{"compound": "gas-phase reaction Al(CH3CH(CH3)O)Cl2 → AlCl2 + CH3CH(CH3)O", "method": "a collision-limit estimate on ωB97M-V//PBE0-D3(BJ) with Lindemann falloff", "remark": "not checked against measurements", "lg(k_upper / s⁻¹) at 300 °C, 100 Pa of N2": -24.0}
{"compound": "gas-phase reaction CF2CO → CF2 + CO", "method": "a collision-limit estimate on CCSD(T)//PBE0-D3(BJ) with Lindemann falloff", "remark": "not checked against measurements", "lg(k_upper / s⁻¹) at 300 °C, 100 Pa of N2": 6.9}
{"compound": "gas-phase reaction CH3CHCCCH2 → CH2CCCH + CH3", "method": "a collision-limit estimate on r2SCAN-D4//PBE0-D3(BJ) with Lindemann falloff", "remark": "not checked against measurements", "lg(k_upper / s⁻¹) at 300 °C, 100 Pa of N2": -10.5}
{"compound": "gas-phase reaction Al(CH2CHCH2)(CH3)2 → Al(CH3)2 + CH2CHCH2", "method": "a collision-limit estimate on CCSD(T)//PBE0-D3(BJ) with Lindemann falloff", "remark": "not checked against measurements; the program warned about an electronic state", "lg(k_upper / s⁻¹) at 300 °C, 100 Pa of N2": -7.4}